According to r2SCAN, SnC (space group #44) (on the lattice of GeC) has an average nearest-neighbour interatomic distance of 1.743 angstrom and an average first-shell bond length around the Sn site of 2.047 angstrom.
At the r2SCAN level, Au2Ni3Y (space group #191) (on the lattice of YNi3Cu2) shows an average nearest-neighbour interatomic distance of 2.489 angstrom and a mean bond length between the Au site and its 6 nearest neighbours of 2.420 angstrom.
According to r2SCAN, ZrTi2C3 (space group #71) (on the lattice of Ti2VC3) has an average nearest-neighbour interatomic distance of 2.092 angstrom and a mean bond length between the Zr site and its 6 nearest neighbours of 2.172 angstrom.
According to r2SCAN, AuNbTi (space group #129) (+2.4% uniaxial strain along [100], other dimensions held) has an average nearest-neighbour interatomic distance of 2.782 angstrom, a smallest first-neighbour distance of niobium of 2.815 angstrom and a maximum first-shell bond length around niobium of 3.419 angstrom.